Computed values

NiAuIn₂(112̄0) (P3̄m1, trigonal), 8.3 Å film by HISS → work function 4.27 eV
LaCo₂Ga₅(010) (Immm, orthorhombic), 6.8 Å film by DFT-r2SCAN → avg. NN distance r_NN 2.407 Å, extent of the slab's atomic coordinates along the surface normal 5.840 Å, minimum nearest-neighbour distance 2.243 Å
CaAl₂Te₄(100) (I422, tetragonal), 8.0 Å film by DFT-r2SCAN → electron affinity 3.61 eV
Sr3Bi2O (Cmcm), (110) surface, 7.5 Å film by DFT-HSE06 → calculated bandgap 0.00 eV
In₃N₂P (P1, triclinic), neutral In self-interstitial, 24-atom cell, from the pure elements by MACE-MPA-0+D3(BJ) (machine-learned potential) → energy of formation 2.99 eV
SrAuO₂ (R3̄m, rhombohedral) by DFT-r2SCAN → average volume per atom 19.9 Å3/atom
ordered In₀.₂₅Ga₀.₇₅P₀.₅As₀.₅ (Amm2, orthorhombic), substitutional Sn impurity at the As site, 1 in 8 by DFT (LDA) → calculated E_LUMO − E_HOMO 0.000 eV
Mg₂Rh₂Zn (P4/mbm, tetragonal) by HSE12s → calculated bandgap 0.00 eV